Computed values

formula	symmetry	theory	result
MgCo4Ga11	P2/m	r2SCAN	shortest Co–Ga distance 2.31 Å; shortest Mg–Co distance 2.52 Å
Ce$_{4}$Ge$_{5}$Si$_{2}$	P2/m, monoclinic	r2SCAN	Si–Si nearest-neighbor distance 2.36 Å; shortest Ge–Si distance 2.47 Å; Ge–Ge nearest-neighbor distance 2.60 Å; shortest Ce–Ge distance 3.06 Å
Ca$_{2}$MgPd$_{4}$Ga$_{3}$	P$\bar{4}$m2, tetragonal	r2SCAN	shortest Pd–Ga distance 2.50 Å; shortest Mg–Pd distance 2.63 Å; shortest Ca–Pd distance 3.15 Å
K$_{2}$GeS$_{6}$O$_{21}$	P$\bar{3}$, trigonal	r2SCAN	shortest S–O distance 1.42 Å; shortest Ge–O distance 1.88 Å; shortest K–O distance 2.73 Å
TcAuAl$_{2}$	P4/mmm, tetragonal	r2SCAN	shortest Au–Al distance 2.67 Å; shortest Tc–Al distance 2.67 Å
Rb$_{2}$Ni$_{2}$PdS$_{4}$	Fmmm, orthorhombic	r2SCAN	shortest Ni–S distance 2.21 Å; shortest Pd–S distance 2.35 Å; shortest Rb–S distance 3.44 Å
Li$_{4}$YPu$_{3}$S$_{8}$	R$\bar{3}$m, rhombohedral	r2SCAN	shortest Li–S distance 2.75 Å; shortest Y–S distance 2.75 Å; shortest Pu–S distance 2.78 Å
(NH$_{4}$)$_{2}$PdCl$_{6}$	P2$_{1}$/c, monoclinic	r2SCAN+rVV10	shortest N–H distance 1.03 Å; shortest H–Cl distance 2.31 Å; shortest Pd–Cl distance 2.33 Å
Ba8SrIn4N	I4/m	r2SCAN	shortest Ba–N distance 2.66 Å; shortest Sr–N distance 2.92 Å; shortest Ba–In distance 3.58 Å
C$_{4}$H$_{10}$Cl$_{2}$GaN	P2$_{1}$/c, monoclinic	r2SCAN+rVV10	shortest N–H distance 1.03 Å; shortest H–C distance 1.09 Å; shortest N–C distance 1.51 Å; shortest N–Ga distance 1.98 Å; shortest Ga–Cl distance 2.15 Å
C$_{32}$H$_{20}$Cl$_{4}$Cu$_{2}$N$_{2}$O$_{8}$	C2/m, monoclinic	r2SCAN+rVV10	shortest H–C distance 1.08 Å; shortest C–O distance 1.26 Å; shortest N–C distance 1.33 Å; C–C nearest-neighbor distance 1.39 Å; shortest C–Cl distance 1.74 Å; shortest Cu–O distance 1.96 Å
Ba$_{5}$Au$_{4}$	P2$_{1}$/c, monoclinic	r2SCAN	Au–Au nearest-neighbor distance 2.96 Å; shortest Ba–Au distance 3.28 Å
BaAg$_{3}$Ge	I4mm, tetragonal	r2SCAN	shortest Ag–Ge distance 2.61 Å; shortest Ba–Ag distance 3.45 Å
Fe$_{3}$ZnSb$_{8}$	P2/m, monoclinic	r2SCAN	shortest Fe–Sb distance 2.54 Å; shortest Zn–Sb distance 2.77 Å
Y$_{8}$GeSi$_{3}$Te$_{4}$	R$\bar{3}$m, rhombohedral	r2SCAN+rVV10	shortest Y–Ge distance 2.89 Å; shortest Y–Si distance 2.89 Å; shortest Y–Te distance 3.14 Å
La$_{4}$ZrZn$_{5}$	P4/mmm, tetragonal	r2SCAN	Zn–Zn nearest-neighbor distance 2.77 Å; shortest Zr–Zn distance 2.93 Å; shortest La–Zn distance 3.21 Å
BaYPt$_{10}$	Pmmm, orthorhombic	r2SCAN	Pt–Pt nearest-neighbor distance 2.65 Å; shortest Y–Pt distance 3.02 Å; shortest Ba–Pt distance 3.20 Å
NaFe$_{2}$Br$_{6}$	C2, monoclinic	r2SCAN+U+rVV10	shortest Fe–Br distance 2.32 Å; shortest Na–Br distance 2.83 Å
K3NpTi2Se6	C2/m	r2SCAN+rVV10	shortest Ti–Se distance 2.64 Å; shortest Np–Se distance 2.87 Å; shortest K–Se distance 3.13 Å
Nb$_{12}$Ga$_{3}$Ge	Pmmm, orthorhombic	r2SCAN	Nb–Nb nearest-neighbor distance 2.55 Å; shortest Nb–Ge distance 2.87 Å; shortest Nb–Ga distance 2.88 Å
La6Pt2C	P21/c	r2SCAN	shortest La–C distance 2.57 Å; shortest La–Pt distance 2.92 Å
La$_{5}$FeZn$_{2}$	Pbam, orthorhombic	r2SCAN	shortest La–Fe distance 2.57 Å; shortest La–Zn distance 3.15 Å
K$_{3}$Pu$_{2}$VS$_{6}$	C2/m, monoclinic	r2SCAN	shortest V–S distance 2.60 Å; shortest Pu–S distance 2.76 Å; shortest K–S distance 3.14 Å
SrCa12Ag6	Im-3	r2SCAN	Ag–Ag nearest-neighbor distance 2.72 Å; shortest Ca–Ag distance 2.96 Å; shortest Sr–Ca distance 3.90 Å